First-principles data

r2SCAN+rVV10 gives amorphous Si21.9Nb8.7La1.6O67.8 (remark: a learned potential made the glass; the cells have voids; this method failed its lab check; its conductivities tend to be low) a κAF(300 K) of 0.666 W m-1 K-1 and a heat diffusivity at 300 K of 0.393 mm²/s.

r2SCAN+rVV10 predicts that amorphous C95H5 at 2.440 g/cm³ (remark: a learned potential made the glass; this method failed its lab check; its conductivities tend to be low) has a κAF(300 K) of 1.93 W m-1 K-1 and a heat diffusivity at 300 K of 1.03 mm²/s.

r2SCAN+rVV10 predicts that amorphous Hf78Si22 oxide (remark: a learned potential made the glass; this method failed its lab check; its conductivities tend to be low) has a κAF(300 K) of 0.704 W m-1 K-1 and a heat diffusivity at 300 K of 0.301 mm²/s.

r2SCAN+rVV10 gives amorphous Al26.4La8.8Y4.8O60 (remark: a learned potential made the glass; this method failed its lab check; its conductivities tend to be low) a κAF(300 K) of 0.902 W m-1 K-1 and a heat diffusivity at 300 K of 0.404 mm²/s.

r2SCAN+rVV10 predicts that amorphous Al17.1Nb12Ti5.1O65.8 (remark: a learned potential made the glass; this method failed its lab check; its conductivities tend to be low) has a κAF(300 K) of 1.05 W m-1 K-1 and a heat diffusivity at 300 K of 0.442 mm²/s.

r2SCAN+rVV10 predicts that amorphous Li–O–Ge (13.3 at.% Li, 60 at.% O and 26.7 at.% Ge) (remark: a learned potential made the glass; this method failed its lab check; its conductivities tend to be low) has a κAF(300 K) of 0.746 W m-1 K-1 and a heat diffusivity at 300 K of 0.318 mm²/s.

r2SCAN+rVV10 gives amorphous Sn13.2In9.7Si7.9Ga5O64.2 (remark: a learned potential made the glass; this method failed its lab check; its conductivities tend to be low) a κAF(300 K) of 0.691 W m-1 K-1 and a heat diffusivity at 300 K of 0.296 mm²/s.

r2SCAN+rVV10 predicts that amorphous Si52Al48 oxide (remark: a learned potential made the glass; this method failed its lab check; its conductivities tend to be low) has a κAF(300 K) of 0.997 W m-1 K-1 and a heat diffusivity at 300 K of 0.507 mm²/s.

r2SCAN+rVV10 gives amorphous SiPTeS (atomic ratio Si:P:Te:S = 5:15:50:30) (remark: a learned potential made the glass; the alloy has partly unmixed; this method failed its lab check; its conductivities tend to be low) a κAF(300 K) of 0.141 W m-1 K-1 and a heat diffusivity at 300 K of 0.117 mm²/s.

r2SCAN+rVV10 predicts that amorphous La20.9Al16.2Zr2.4O60.5 (remark: a learned potential made the glass; this method failed its lab check; its conductivities tend to be low) has a κAF(300 K) of 0.763 W m-1 K-1 and a heat diffusivity at 300 K of 0.349 mm²/s.

r2SCAN+rVV10 predicts that amorphous Ge44Sb19Se37 (remark: a learned potential made the glass; this method failed its lab check; its conductivities tend to be low) has a κAF(300 K) of 0.195 W m-1 K-1 and a heat diffusivity at 300 K of 0.133 mm²/s.

r2SCAN+rVV10 gives amorphous Ta21.1La10.4O68.5 (remark: a learned potential made the glass; this method failed its lab check; its conductivities tend to be low) a κAF(300 K) of 0.643 W m-1 K-1 and a heat diffusivity at 300 K of 0.297 mm²/s.